Calculated properties

formula & symmetry & case & method & computed G0W0 direct quasiparticle gap [eV] \\
\hline
tetragonal Cs$_{4}$Sn$_{2}$Br$_{3}$Cl$_{9}$ & P4mm, no. 99 & gap: G0W0 & G0W0 from r2SCAN & 4.94 \\
triclinic CaGe$_{2}$O$_{5}$ & - & - & G0W0 from r2SCAN & 5.61 \\